r²SCAN gives Ag4InF7 (P-1, triclinic) (remark: has imaginary modes) a softest phonon mode frequency (negative if unstable) of -29 cm-1, a max. phonon frequency of 585 cm-1 and a maximum longitudinal phonon frequency at the Gamma point of 581 cm-1. r²SCAN predicts that Zn3SnF8 (Cm, monoclinic) (remark: has imaginary modes) has a softest phonon mode frequency (negative if unstable) of -53 cm-1, a max. phonon frequency of 597 cm-1 and a maximum longitudinal phonon frequency at the Gamma point of 597 cm-1. r2SCAN+U predicts that Pb2CoWO6 (C2/m, monoclinic) (remark: has imaginary modes) has a softest phonon mode frequency (negative if unstable) of -38 cm-1 and a max. phonon frequency of 813 cm-1. r2SCAN+rVV10 gives Te3Se4 (C2/m, monoclinic) (remark: has imaginary modes) a softest phonon mode frequency (negative if unstable) of -85 cm-1 and a max. phonon frequency of 214 cm-1.